DFT results

According to r2SCAN+rVV10, CrTi2Te6 [C2/m] has a quadrupole coupling size (Ti) of 15.1 MHz and a highest NQR line (Ti) of 3.23 MHz.
At the r2SCAN+rVV10 level, La3CTe [P21/m] shows a field gradient Vzz (C) of -0.48 ×10²¹ V/m², a field gradient's asymmetry (C) of 0.96, a field gradient Vzz (Te) of -6.21 ×10²¹ V/m² and a field gradient's asymmetry (Te) of 0.66.
At the HSE06 level, RaPbI4 [C2/m] shows a calculated band gap of 3.31 eV.
According to r2SCAN+U, SrNi2Sn2O7 [I4/mmm] has a sizes of spin moments (with spin-orbit coupling, Ni) of 1.67 μB.
According to r2SCAN, YTaRh2 [P4/mmm] has a field gradient Vzz (Rh) of -9.97 ×10²¹ V/m² and a field gradient's asymmetry (Rh) of 0.00.
According to r2SCAN, Sc2Cu2Ga3 [Cmcm] has a reflectance (450 nm) of 43 %, a reflectance (550 nm) of 56 %, a reflectance (633 nm) of 55 % and a reflectance (650 nm) of 54 %.
According to r2SCAN, Sc6MgIn5 [Immm] has a permittivity at 633 nm (ε1) of -2.0 and a permittivity at 633 nm (ε2) of 23.
According to r2SCAN+rVV10, Li2UTe3 [C2/m] has a band centre from the Fermi level (filled shells, Te 5p) of -2.25 eV.
At the r2SCAN+rVV10 shifted to the HSE06 gap level, C18H14F2N2Si [P-1] shows a calculated onset above band gap of 0.07 eV, an onset of direct absorption at 10 per μm of 3.01 eV, a direct absorption at 589 nm of 0.00 per μm and an efficiency of an ideal solar cell 0.5 μm thick by direct absorption of 4.3 %.
According to r2SCAN shifted to the HSE06 gap, Rb2Mo(IO3)6 [R-3] has a calculated onset above band gap of 0.72 eV, an onset of direct absorption at 10 per μm of 2.97 eV, a direct absorption at 589 nm of 0.00 per μm and an efficiency of an ideal solar cell 0.5 μm thick by direct absorption of 5.5 %.
At the r2SCAN level, Ba2PtIn6 [P-3m1] shows a states at Fermi level with spin-orbit coupling of 0.58 per eV per atom.
At the r2SCAN level, BaRh2GaGe [I4mm] shows a unscreened plasma energy of free electrons of 3.78 eV, a least unscreened plasma energy over polarisations of 3.16 eV, a lowest plasmon of 12.11 eV, a sunlight absorbed by an opaque piece of 48 %, a daylight through a 10 nm film of 29 % and a width of hyperbolic range of 0.00 eV.
According to r2SCAN, AgGaSn [Imm2] has a states at the Fermi level per eV per atom of its element (Ag 4d) of 0.058, a states at the Fermi level per eV per atom of its element (Ga 4s) of 0.065, a states at the Fermi level per eV per atom of its element (Ga 4p) of 0.24, a states at the Fermi level per eV per atom of its element (Sn 5s) of 0.055 and a states at the Fermi level per eV per atom of its element (Sn 5p) of 0.34.
According to r2SCAN, Zr5Rh4Cu [P4/mmm] has a volume of 17.6 Å³/atom.
According to r2SCAN, Lu5In3 [P63/mcm] has an interband ε2 (0.5 eV) of 55, an interband ε2 (0.75 eV) of 40, an interband ε2 (1 eV) of 29, an interband ε2 (1.25 eV) of 30, an interband ε2 (1.5 eV) of 23 and an interband ε2 (2 eV) of 19.
According to r2SCAN, YScNb2Ge2 [P4mm] has a reflectance (450 nm) of 53 %, a reflectance (550 nm) of 50 %, a reflectance (633 nm) of 49 % and a reflectance (650 nm) of 49 %.